DFT results

[RPBE] single indium adatom at the B-type step edge, with its triangular microfacet, on zinc (0001) (remark: the same calculation in r2SCAN+rVV10 missed its lab check on barriers): barrier to adatom hopping along the ascending step edge, on the lower terrace side = 0.048 eV, step-descent barrier by hopping, from the upper step edge = 0.155 eV, exchange barrier for interlayer transport down the step, measured from the upper-edge site = 0.173 eV